According to r2SCAN+rVV10, a free-standing (-111) film of 5 cation layers cut from monoclinic (P21/c) Hf0.5Zr0.5O2 (Hf and Zr in alternate planes, at -3% biaxial strain, bare) (remark: not checked against measurements) has an average M–O_2c bond length at the higher-vacuum-level surface of 1.96 Å, an average Bader charge of 2-fold cation-coordinated oxygen at the higher-vacuum-level surface of -1.21 e, an average M–O_3c bond length at the higher-vacuum-level surface of 2.11 Å, an average Bader charge of 3-fold cation-coordinated oxygen at the higher-vacuum-level surface of -1.32 e, an average M–O_4c bond length at the higher-vacuum-level surface of 2.16 Å and an average Bader charge of 4-fold cation-coordinated oxygen at the higher-vacuum-level surface of -1.35 e. At the r2SCAN+rVV10 level, a free-standing HfO₂ slab (parent phase: polar orthorhombic Pca21, orientation: (011), cation layers: 8) (P_s along c, 2 × (OH⁻ on the + face, H⁺ on the − face) adsorbed per cell of area 37 Å²) (remark: not checked against measurements; it may have no barrier to the lower form; only metastable) shows a mean M–(μ_2-O) bond distance on the face with negative bound charge of 2.03 Å, a Bader charge averaged over O atoms bound to 2 cations on the face with negative polarization charge of -1.29 e, a mean M–(μ_3-O) bond distance on the face with negative bound charge of 2.14 Å, a Bader charge averaged over O atoms bound to 3 cations on the face with negative polarization charge of -1.33 e, an average bond length of OH coordinated to 2 cations on the negatively polarized surface of 2.21 Å and an average QTAIM charge of OH with 2 cation neighbors at the surface with negative polarization charge of -0.71 e. According to r2SCAN+rVV10, a free-standing (110) film of 6 cation layers cut from tetragonal (P42/nmc) ZrO2 (indexed on a 3.6 × 3.6 × 5.2 Å cell, with 1 H2O taken up on each face per 26 Å² cell) (remark: not checked against measurements; it may have no barrier to the lower form; sensitive to the arrangement of H; only metastable) has an average M–O_2c bond length at the higher-vacuum-level surface of 2.02 Å, an average Bader charge of 2-fold cation-coordinated oxygen at the higher-vacuum-level surface of -1.25 e, an average M–O_3c bond length at the higher-vacuum-level surface of 2.16 Å, an average Bader charge of 3-fold cation-coordinated oxygen at the higher-vacuum-level surface of -1.36 e, an average bond length of OH bonded to 2 cations on the surface with the higher vacuum level of 2.19 Å and a mean q_Bader of OH bound to 2 cations (face with higher E_vac) of -0.69 e. At the r2SCAN+rVV10 level, an unsupported (111) thin film of brookite-phase TiO₂ with 3 cation layers (Miller indices referred to a 9.2 × 5.4 × 5.1 Å cell, clean surface) (remark: not checked against measurements) shows an avg. bond length of surface O (CN = 2) of 1.82 Å, an average Bader charge on surface O atoms bonded to 2 cations of -1.06 e, an avg. bond length of surface O (CN = 3) of 1.97 Å and an average Bader charge on surface O atoms bonded to 3 cations of -1.19 e.